Simulation summary

Compound; Symmetry; Functional; Calculated band gap [eV]
rhombohedral ScLuCs2S4; #166; HSEsol; 2.63